DFT results

Calculations on the (110) surface plane of cubic RuAl₂Co in Fm-3m (4.1 Å thick film) with PBEsol yield an electron work function of 4.85 eV.

Calculations on the (001) surface plane of pyrite PtP₂ (8.5 Å thick film) with PET-OMAD-S (machine-learned potential) yield a specific surface energy of 1.53 J m⁻².